Simulation summary

r2SCAN+rVV10//rev-vdW-DF2 predicts that the reaction MoCl5(g) + 13/6 SiH3CH3(g) → MoSi2(s) + 1/6 SiCl3CH3(g) + 2 CH4(g) + 9/2 HCl(g) (remark: this method missed its lab check, putting depositions too far uphill) has an electronic reaction energy of -2.04 eV, a reaction free energy with each gas at 1 bar (200 °C) of -3.81 eV, a reaction free energy with each gas at 1 bar (300 °C) of -4.19 eV and a reaction free energy with each gas at 1 bar (400 °C) of -4.56 eV.

rev-vdW-DF2 predicts that the reaction TiI4(g) + 4 SiH3CH3(g) → TiSi2(s) + 2 SiI2(g) + 4 H2(g) + 4 CH4(g) (remark: this method missed its lab check, putting depositions too far uphill) has an electronic reaction energy of 1.26 eV, a reaction free energy with each gas at 1 bar (200 °C) of -1.45 eV, a reaction free energy with each gas at 1 bar (300 °C) of -2.00 eV and a reaction free energy with each gas at 1 bar (400 °C) of -2.55 eV.

RPBE//rev-vdW-DF2 predicts that the reaction 2 Zn(C2H5)2(g) + WO2Cl2(g) → W(s) + 2 Zn(C2H5)Cl(g) + C2H4(g) + 2 CO(g) + 3 H2(g) (remark: this method missed its lab check, putting depositions too far uphill) has an electronic reaction energy of 3.60 eV, a reaction free energy with each gas at 1 bar (200 °C) of -0.25 eV, a reaction free energy with each gas at 1 bar (300 °C) of -0.90 eV and a reaction free energy with each gas at 1 bar (400 °C) of -1.56 eV.